{"formula": "clean TiN(100)", "case": "reaction [C5H7O2]* + Mo(CO)6 → [C5H7O2]Mo(CO)5* + CO at a full inhibitor layer of acetylacetone (enol) (bound by Hacac → C5H7O2* + ½ H2; 3.4 per nm²), 1.78 nm² cell, gas at 10 Pa", "xc": "transition-state theory on rev-vdW-DF2//r2SCAN+rVV10", "remark": "not checked against measurements; from a constrained structure, not a true saddle; its electronic state is in doubt; the final products' energy is unknown; with estimated vibrations", "log10 of the net rate per site in s⁻¹ at 150 °C, ignoring competing reactions": -49.8, "log10 of the net rate per site in s⁻¹ at 250 °C, ignoring competing reactions": -40.7, "log10 of the net rate per site in s⁻¹ at 350 °C, ignoring competing reactions": -34.4}
{"formula": "Ru(0001) (clean surface)", "case": "reaction Ru(acac)3 → Ru(acac)2* + acac* (Ru(acac)3 = tris(acetylacetonato)ruthenium) at a full inhibitor layer of (dimethylamino)trimethylsilane (bound by SiMe3(NMe2) → SiC5H14N* + ½ H2; 1.9 per nm²), 1.57 nm² cell, gas at 10 Pa", "xc": "transition-state theory on optB88-vdW//r2SCAN+rVV10", "remark": "not checked against measurements; from a constrained structure, not a true saddle; the final products' energy is unknown; the inhibitors move aside, over an unknown barrier; with estimated vibrations", "log10 of the net rate per site in s⁻¹ at 150 °C, ignoring competing reactions": -39.0, "log10 of the net rate per site in s⁻¹ at 250 °C, ignoring competing reactions": -33.0, "log10 of the net rate per site in s⁻¹ at 350 °C, ignoring competing reactions": -28.8}
{"formula": "amorphous HfO2 with 6.7 OH/nm²", "case": "reaction O-H* + HfCl4 → O-HfCl3* + HCl at a full inhibitor layer of hexafluoroacetylacetone (enol) (bound by Hhfac + OH* → C5HO2F6* + H2O; 2.5 per nm²), less one molecule per cell,, 1.19 nm² cell, gas at 10 Pa", "xc": "transition-state theory on ωB97M-V//r2SCAN+rVV10", "remark": "not checked against measurements; one patch of a glass that a learned potential made; the reference layer relaxed to a lower form; with estimated vibrations", "log10 of the net rate per site in s⁻¹ at 150 °C, ignoring competing reactions": 1.7, "log10 of the net rate per site in s⁻¹ at 250 °C, ignoring competing reactions": 3.9, "log10 of the net rate per site in s⁻¹ at 350 °C, ignoring competing reactions": 4.1}
{"formula": "amorphous Al2O3 with 7.2 OH/nm²", "case": "reaction O-H* + SiH4 → O-SiH3* + H2, 1.11 nm² cell, gas at 10 Pa", "xc": "transition-state theory on rev-vdW-DF2//r2SCAN+rVV10", "remark": "this method missed its lab check on sticking probabilities; a higher saddle may lie on the way; an unconfirmed saddle; an upper limit; from a constrained structure, not a true saddle; includes a surface proton's move; one patch of a glass that a learned potential made; other bonds change too; the slab has a lower form", "log10 of the net rate per site in s⁻¹ at 450 °C, ignoring competing reactions": -1.5}
{"formula": "Mo(110), with half a layer of O in threefold hollows (2×1)", "case": "reaction [C6H5N]H* + Ru(EtCp)2 → [C6H5N]Ru(EtCp)* + EtCpH (Ru(EtCp)2 = bis(ethylcyclopentadienyl)ruthenium) at a full inhibitor layer of aniline (bound by aniline → C6H6N* + ½ H2; 3.9 per nm²), 1.82 nm² cell, gas at 10 Pa", "xc": "transition-state theory on rev-vdW-DF2//r2SCAN+rVV10", "remark": "not checked against measurements; from a constrained structure, not a true saddle; the final products' energy is unknown; with estimated vibrations", "log10 of the net rate per site in s⁻¹ at 150 °C, ignoring competing reactions": -63.8, "log10 of the net rate per site in s⁻¹ at 250 °C, ignoring competing reactions": -51.8, "log10 of the net rate per site in s⁻¹ at 350 °C, ignoring competing reactions": -43.6}
{"formula": "amorphous SiO2 with 4.1 OH per nm²", "case": "reaction [C4H12NSi]* + CoCp(CO)2 → [C4H12NSi]Co(C5H5)(CO)* + CO (CoCp(CO)2 = dicarbonyl(cyclopentadienyl)cobalt) at a full inhibitor layer of bis(dimethylamino)dimethylsilane (bound by SiMe2(NMe2)2 + H* → SiC4H12N* + C2H7N; 2.1 per nm²), less one molecule per cell,, 1.45 nm² cell, gas at 10 Pa", "xc": "transition-state theory on HSE06-D3(BJ)//r2SCAN+rVV10", "remark": "not checked against measurements; its electronic state is in doubt; one patch of a glass that a learned potential made; the reference layer relaxed to a lower form; the slab has a lower form; with estimated vibrations", "log10 of the net rate per site in s⁻¹ at 150 °C, ignoring competing reactions": -14.2, "log10 of the net rate per site in s⁻¹ at 250 °C, ignoring competing reactions": -11.5, "log10 of the net rate per site in s⁻¹ at 350 °C, ignoring competing reactions": -9.7}
{"formula": "Cu(111) (clean surface)", "case": "reaction [C4H9S]* + CoCp(CO)2 → [C4H9S]Co(C5H5)(CO)* + CO (CoCp(CO)2 = dicarbonyl(cyclopentadienyl)cobalt) at a full inhibitor layer of butanethiol (bound by BuSH → C4H9S* + ½ H2; 6.1 per nm²), less one molecule per cell,, 1.48 nm² cell, gas at 10 Pa", "xc": "transition-state theory on r2SCAN+rVV10", "remark": "not checked against measurements; the top may be a constrained point on the way into the layer; with estimated vibrations", "log10 of the net rate per site in s⁻¹ at 150 °C, ignoring competing reactions": -18.7, "log10 of the net rate per site in s⁻¹ at 250 °C, ignoring competing reactions": -15.3, "log10 of the net rate per site in s⁻¹ at 350 °C, ignoring competing reactions": -12.9}
{"formula": "bare W(110)", "case": "reaction Mo(MeCp)(CO)2(NO) → O* + C8H7MoNO2* (Mo(MeCp)(CO)2(NO) = dicarbonyl(methylcyclopentadienyl)(nitrosyl)molybdenum) at a full inhibitor layer of butanethiol (bound by BuSH → C4H9S* + ½ H2; 6.1 per nm²), less one molecule per cell,, 1.48 nm² cell, gas at 10 Pa", "xc": "transition-state theory on r2SCAN+rVV10", "remark": "not checked against measurements; a spectator ligand has slipped on or left its metal; from a constrained structure, not a true saddle; the inhibitors move aside, over an unknown barrier; the reference layer relaxed to a lower form; the top may be a constrained point on the way into the layer; with estimated vibrations", "log10 of the net rate per site in s⁻¹ at 150 °C, ignoring competing reactions": -15.7, "log10 of the net rate per site in s⁻¹ at 250 °C, ignoring competing reactions": -13.1, "log10 of the net rate per site in s⁻¹ at 350 °C, ignoring competing reactions": -11.3}
{"formula": "bare NiAl(110)", "case": "reaction Hf(NEtMe)4 → Hf(NEtMe)3* + NEtMe* (Hf(NEtMe)4 = tetrakis(ethylmethylamido)hafnium), 0.92 nm² cell, gas at 10 Pa", "xc": "transition-state theory on optB88-vdW//r2SCAN+rVV10", "remark": "r2SCAN+rVV10 missed its lab check on sticking probabilities; crowded by its periodic images; the product can fall back, so it assumes a further step that takes 1 s", "log10 of the net rate per site in s⁻¹ at 150 °C, ignoring competing reactions": -4.8, "log10 of the net rate per site in s⁻¹ at 250 °C, ignoring competing reactions": -3.7, "log10 of the net rate per site in s⁻¹ at 350 °C, ignoring competing reactions": -4.9, "log10 of the net rate per site in s⁻¹ at 450 °C, ignoring competing reactions": -6.8}
{"formula": "native oxide of molybdenum, modeled as amorphous MoO3 with 4.1 OH per nm²", "case": "reaction O-[C3H9Si]* + MoCl5 → O-MoCl4* + [C3H9Si]Cl at a full inhibitor layer of (dimethylamino)trimethylsilane (bound by SiMe3(NMe2) + H* → SiC3H9* + C2H7N; 2.7 per nm²), less one molecule per cell,, 1.46 nm² cell, gas at 10 Pa", "xc": "transition-state theory on rev-vdW-DF2//r2SCAN+rVV10", "remark": "not checked against measurements; a product has no bond to the surface, and might desorb; a surface atom is drawn up, over an unknown barrier; its electronic state is in doubt; may be too low, as electrons probably enter the slab's coarsely sampled conduction band; one patch of a glass that a learned potential made; other bonds change too; with estimated vibrations", "log10 of the net rate per site in s⁻¹ at 250 °C, ignoring competing reactions": -18.4, "log10 of the net rate per site in s⁻¹ at 400 °C, ignoring competing reactions": -14.4, "log10 of the net rate per site in s⁻¹ at 550 °C, ignoring competing reactions": -11.8}
{"formula": "Si0.5Ge0.5(100), with OH on each dimer's Si and H on its Ge, on alternate sides of the row", "case": "reaction O-[C3H9Si]* + Hf(NMe2)4 → O-Hf(NMe2)3* + [C3H9Si]NMe2 (Hf(NMe2)4 = tetrakis(dimethylamido)hafnium) at a full inhibitor layer of (dimethylamino)trimethylsilane (bound by SiMe3(NMe2) + H* → SiC3H9* + C2H7N; 3.3 per nm²), 1.22 nm² cell, gas at 10 Pa", "xc": "transition-state theory on rev-vdW-DF2//r2SCAN+rVV10", "remark": "not checked against measurements; from a constrained structure, not a true saddle; one random arrangement of the alloy; the final products' energy is unknown; with estimated vibrations", "log10 of the net rate per site in s⁻¹ at 150 °C, ignoring competing reactions": -41.9, "log10 of the net rate per site in s⁻¹ at 250 °C, ignoring competing reactions": -35.1, "log10 of the net rate per site in s⁻¹ at 350 °C, ignoring competing reactions": -30.5}
{"formula": "uncovered cubic TaN(100) in a distorted form", "case": "reaction BuSH → SH* + C4H9* (BuSH = butanethiol), 1.54 nm² cell, gas at 10 Pa", "xc": "transition-state theory on r2SCAN+rVV10", "remark": "this method missed its lab check on sticking probabilities; a structure isn't fully relaxed; its electronic state is in doubt; the ideal slab's distortion is peculiar to this cell; with estimated vibrations", "log10 of the net rate per site in s⁻¹ at 150 °C, ignoring competing reactions": 3.9, "log10 of the net rate per site in s⁻¹ at 250 °C, ignoring competing reactions": 4.2, "log10 of the net rate per site in s⁻¹ at 350 °C, ignoring competing reactions": 3.7, "log10 of the net rate per site in s⁻¹ at 450 °C, ignoring competing reactions": 3.2}